First-principles data

[PBEsol on HSE06 geometries] rutile TiO2, iron at the titanium position, charge +1, spin 3/2, about C2v symmetry, nucleus: Ti with 6 O at 1.92 to 2.02 Å, 2.94 Å from the atom with the most spin, mean of 2 alike (remark: hardly checked against measurements for such a metal; this charge is never the stable one; the ground state is unsure): A_iso(⁴⁷Ti) = -3.19 MHz, dipolar hyperfine constant T for ⁴⁷Ti (A∥ = a_iso + 2T) = -0.55 MHz
[one-shot HSE06 on r2SCAN+rVV10 orbitals and geometries] slab model of the tetragonal HfO2 (101) surface (P42/nmc, free-standing, 6 cation layers), indexed on a 3.6 × 3.6 × 5.2 Å cell, bare, doped with 1 N for O and 1 F for O per 45 Å² cell, dopants in the middle layers (remark: not checked against measurements; the doped film is only metastable; the k-mesh can miss a band edge): ionisation potential referenced to the higher of the two faces' vacuum levels = 7.87 eV, surface ionization potential on the side where the vacuum level lies lower = 7.76 eV, electron affinity referenced to the higher of the slab's two vacuum levels = 1.97 eV, electron affinity E_ea of the termination with the lower vacuum energy = 1.87 eV, calculated energy band gap (counting any surface states) = 5.90 eV
[DFT-r2SCAN] the Σ33 (714)[11-2] symmetric tilt grain boundary in CsCl-type NiAl: d_min(Al-Al) = 2.52 Å, shortest Al-Ni contact = 2.29 Å, d_min(Ni-Ni) = 2.33 Å
[r2SCAN with semicore states] amorphous In-Zn oxide (In:Zn = 2:1), In atom (bonded to 5 O at 2.01 to 2.26 Å), defect-free, quenched sample 2 (remark: such values missed their lab check, which had only other elements; a learned potential made the glass; the sign means little, as η is near 1): ¹¹⁵In NQCC (C_Q) = 297 MHz